Simulation summary

Calculations on AlIn₃GeO₈ (space group Cm, no. 8) with r2SCAN yield a formation enthalpy of -2.0 eV/atom.